optB86b-vdW predicts that Ga3B2P3Sb2 [R3m] has a density of states within about 0.2 eV of the Fermi energy of 0.116 states/eV per atom.

hybrid DFT (HSE06) gives GaZn2MgCa [I-4m2] a density of states within about 0.2 eV of the Fermi energy of 0.392 states/eV per atom, a second-order elastic constant C11 of 38.74 GPa, a second-order elastic constant C12 of 55.96 GPa, a second-order elastic constant C13 of 46.59 GPa, a second-order elastic constant C33 of 57.36 GPa and a second-order elastic constant C44 of 27.38 GPa.

AM05 predicts that NiCaSiGe2 [I4mm] has a density of states within about 0.2 eV of the Fermi energy of 0.322 states/eV per atom.

TASK gives Mo (-1.6% (110) biaxial strain) a density of states within about 0.2 eV of the Fermi energy of 0.555 states/eV per atom and an average electron speed at the Fermi level of 8.880 10⁵ m/s.

DFT (PBEsol) predicts that Ru6Ge2Si [P-6] (at the lattice parameters of Pd6Ge2Si) has a density of states within about 0.2 eV of the Fermi energy of 1.503 states/eV per atom.

mBEEF predicts that CoNbTi4 [P4/mmm] has a density of states within about 0.2 eV of the Fermi energy of 1.087 states/eV per atom, an electron spin polarization in an energy window around E_F of 1.85 % and a maximum local spin moment of 1.212 μ_B.

hybrid DFT (HSE06) gives TiAlC2 [P4/mmm] a density of states within about 0.2 eV of the Fermi energy of 0.382 states/eV per atom and an average electron speed at the Fermi level of 5.793 10⁵ m/s.

DFT (PBEsol) gives AgCo2Hf [P4/mmm] a density of states within about 0.2 eV of the Fermi energy of 0.785 states/eV per atom, an average electron speed at the Fermi level of 2.088 10⁵ m/s, an electron spin polarization in an energy window around E_F of -83.99 %, an arithmetic mean of the Voigt and Reuss shear moduli of 93.06 GPa, a Hill-averaged Young's modulus of 239.5 GPa and a second-order elastic constant C11 of 287.1 GPa.

mBEEF predicts that Au3Zr2Mg [P4/mmm] has a density of states within about 0.2 eV of the Fermi energy of 0.753 states/eV per atom.

DFT (r2SCAN) predicts that In3Sb2 [P-3m1] has a density of states within about 0.2 eV of the Fermi energy of 0.339 states/eV per atom, a Drude plasma energy ħω_p averaged over directions of 4.207 eV, a Drude plasma frequency for light polarized in the basal plane of 4.566 eV, a ħω_p,c of 3.376 eV, an orientation-averaged ρλ product of 23.04 10⁻¹⁶ Ω m² and a (ρλ)_ab of 19.86 10⁻¹⁶ Ω m².

hybrid DFT (HSE06) predicts that VHfCN [I41md] has a density of states within about 0.2 eV of the Fermi energy of 0.396 states/eV per atom.

mBEEF predicts that Ga2AlAsSb2 [I-4m2] (-3% uniaxial strain along [110], other dimensions held) has a density of states within about 0.2 eV of the Fermi energy of 0.342 states/eV per atom and a uniaxial stress (tension positive) of -5.546 GPa.

LDA+SOC predicts that ReB2 [R-3m] has a density of states within about 0.2 eV of the Fermi energy of 0.289 states/eV per atom.

PBEsol+U gives SnNbSr2O6 [I4/m] a density of states within about 0.2 eV of the Fermi energy of 0.255 states/eV per atom.

DFT-LDA predicts that Ca2Cu3 [P-3m1] has a density of states within about 0.2 eV of the Fermi energy of 0.559 states/eV per atom.

DFT (r2SCAN) predicts that In2ZnLaAg [I-4m2] has a density of states within about 0.2 eV of the Fermi energy of 0.399 states/eV per atom, a Drude plasma energy ħω_p averaged over directions of 5.141 eV, a Drude plasma frequency for light polarized in the basal plane of 4.902 eV, a ħω_p,c of 5.587 eV, an orientation-averaged ρλ product of 15.56 10⁻¹⁶ Ω m² and a (ρλ)_ab of 17.10 10⁻¹⁶ Ω m².

DFT (r2SCAN) predicts that Al4Pt3Co [R3] (at 4.5 GPa) has a density of states within about 0.2 eV of the Fermi energy of 0.572 states/eV per atom.

hybrid DFT (HSE06) gives RhLa2 [R-3m] (remark: doubtful: it relaxed to a cell whose proportions differ from the given one's by over 8%) a density of states within about 0.2 eV of the Fermi energy of 0.894 states/eV per atom and an average electron speed at the Fermi level of 3.743 10⁵ m/s.

WC gives Sc2IrPd [P4/mmm] a density of states within about 0.2 eV of the Fermi energy of 0.508 states/eV per atom and an average electron speed at the Fermi level of 5.317 10⁵ m/s.

hybrid DFT (HSE06) predicts that ZnCoZrSc [P4mm] (shear strain of +3% between the [001] and [100] directions) has a density of states within about 0.2 eV of the Fermi energy of 0.446 states/eV per atom, an electron spin polarization in an energy window around E_F of -9.12 %, a maximum local spin moment of 1.789 μ_B, an energy difference ΔE with respect to the unstrained lattice of 4.008 meV per atom and a shear stress of 2.376 GPa.

SCAN gives Ti2NiAu [P4mm] (-2.4% biaxial strain in the (100) plane) a density of states within about 0.2 eV of the Fermi energy of 0.790 states/eV per atom and an average electron speed at the Fermi level of 2.830 10⁵ m/s.

DFT (r2SCAN) gives La2GaNiO6 [R-3] a density of states within about 0.2 eV of the Fermi energy of 0.182 states/eV per atom, an electron spin polarization in an energy window around E_F of 100 % and a maximum local spin moment of 0.997 μ_B.

DFT (PBEsol) predicts that Zn4Cu3Au [P4/mmm] (shear strain of +3% between the [100] and [001] directions) has a density of states within about 0.2 eV of the Fermi energy of 0.253 states/eV per atom, an energy difference ΔE with respect to the unstrained lattice of 3.408 meV per atom and a shear stress of 2.666 GPa.

HISS predicts that Pd3Te2 [R32] has a density of states within about 0.2 eV of the Fermi energy of 0.270 states/eV per atom.

DFT (PBEsol) gives ZnCuMo [P4mm] a density of states within about 0.2 eV of the Fermi energy of 0.506 states/eV per atom, an arithmetic mean of the Voigt and Reuss shear moduli of 58.12 GPa, a Hill-averaged Young's modulus of 156.9 GPa, a second-order elastic constant C11 of 294.5 GPa, a second-order elastic constant C12 of 105.8 GPa and a second-order elastic constant C13 of 143.2 GPa.

r²SCAN+D3(BJ) predicts that LaBr2 [R3m] (+1.2% (0001) biaxial strain) (remark: doubtful: the average over energy may be far from the value at the Fermi level itself, and can even change the other way) has a density of states within about 0.2 eV of the Fermi energy of 1.512 states/eV per atom.

DFT (PBEsol) predicts that In2NSb [R3m] (remark: doubtful) has a density of states within about 0.2 eV of the Fermi energy of 0.368 states/eV per atom, an average electron speed at the Fermi level of 5.274 10⁵ m/s, a ħω_p,c of 3.154 eV and a ρ × λ parallel to the c axis of 27.01 10⁻¹⁶ Ω m².

r²SCAN+D3(BJ) predicts that AlZrAu2 [P4/mmm] (remark: doubtful) has a density of states within about 0.2 eV of the Fermi energy of 0.596 states/eV per atom and an average electron speed at the Fermi level of 6.036 10⁵ m/s.

DFT (r2SCAN) predicts that Zn3RuFe2 [P4/mmm] has a density of states within about 0.2 eV of the Fermi energy of 0.541 states/eV per atom, an electron spin polarization in an energy window around E_F of -54.09 %, a second-order elastic constant C11 of 134.8 GPa, a second-order elastic constant C12 of 167.6 GPa, a second-order elastic constant C13 of 122.5 GPa and a second-order elastic constant C33 of 234.2 GPa.

hybrid DFT (HSE06) predicts that Sn2Si2CGe3 [Amm2] (at 8 GPa) has a density of states within about 0.2 eV of the Fermi energy of 0.075 states/eV per atom.

r²SCAN-L gives SrNiCuSi [R3m] a density of states within about 0.2 eV of the Fermi energy of 0.459 states/eV per atom and an average electron speed at the Fermi level of 5.530 10⁵ m/s.

OFR2 predicts that Heusler Co2MnGe (+1.6% [111] uniaxial strain, lateral dimensions fixed) has a density of states within about 0.2 eV of the Fermi energy of 0.324 states/eV per atom, an average electron speed at the Fermi level of 5.051 10⁵ m/s, an electron spin polarization in an energy window around E_F of 96.06 %, a maximum local spin moment of 3.096 μ_B, an energy difference ΔE with respect to the unstrained lattice of 3.074 meV per atom and a uniaxial stress (tension positive) of 6.240 GPa. Experiment gives unstrained Co2MnGe (Fm-3m) an ordered moment of 3.61 μB (for Mn, spin moment, neutron scattering).